Simulation summary

[ωB97X-D3(BJ)] RuCl4 + HBr → RuBrCl3 + HCl (gas-phase protonolysis) (remark: a ground state's spin is unsure): length of the newly formed Ru–Br bond in the first product = 2.30 angstrom, Mayer bond index for the Ru-Br bond formed in the first product = 1.14, charge on Ru in the first product from Hirshfeld population analysis = 0.48 e